Computed values

r²SCAN run on YAgSn(11-20) [P-62m, #189] finished: specific surface energy = 1.19 J/m^2
r²SCAN run on La4Co2Sn5 [C2/m] finished: shear modulus of elasticity = 36 GPa, modulus of elasticity = 91 GPa
r²SCAN run on OsBe4Cd3Sn8P16 [I-4, #82] finished: K0 = 72 GPa
r²SCAN run on Er3Mn2Co7 [R-3m] finished: shear modulus of elasticity = 36 GPa, modulus of elasticity = 99 GPa
r²SCAN run on Mn2FeAl3(103) [P4/mmm, #123] (remark: on (103), N next to Mn, H to Al and Mn) finished: r²SCAN co-adsorption energy of adjacent NH3 fragments = -0.85 eV
r²SCAN run on Ti2ReB2(201) [P4/mbm, #127] (remark: on (201), O next to Re and Ti, H to Ti) finished: dissociation barrier of adsorbed H2O (r2SCAN) = 0.15 eV, r2SCAN transition-state energy for H2O dissociation = -0.761 eV
evGW0 run on HfZrO4 [P-4m2] finished: theoretical electronic band gap = 6.64 eV
r²SCAN+rVV10 run on KAsBr4 [C2/c, #15] finished: net spin moment = 0.00 μ_B/atom
G0W0 from r²SCAN run on Ca3Nb2O8 [I41/a], start: r²SCAN finished: smallest vertical quasi-particle gap at the G₀W₀ level with an r²SCAN reference = 5.91 eV, ΔEg (direct minus fundamental, G0W0 from r²SCAN) = 0.02 eV
r²SCAN run on BiAsSe3 [Pnma, #62] finished: ion-clamped dielectric constant (r²SCAN) = 14.81
r²SCAN run on W2Al [I4/mcm] finished: formation energy per atom = 0.18 eV/atom
an optimally tuned hybrid (PBE-based) run on low-pressure magnesium boron nitride finished: offset of the lowest direct gap above the band gap, calculated with the optimally tuned hybrid = 0.00 eV, tuned fraction of short-range exact exchange = 28.1 %, spread of the WF selected for tuning = 1.44 Å²
r²SCAN+rVV10 with the RPA's correction run on LaHg2Bi [P4/mmm, #123] finished: average vacancy-set energy with RPA correction = 0.99 eV
r²SCAN run on TiRuO4 [Cmmm] finished: cell volume per atom = 10.6 Å^3/atom
PBEsol run on gold (Au) finished: net spin moment = 0.00 μ_B/atom
an optimally tuned hybrid (PBE-based) run on defect chalcopyrite cadmium indium telluride [I-4, #82] finished: tuned fraction of short-range exact exchange = 30.2 %, spread of the WF selected for tuning = 3.57 Å²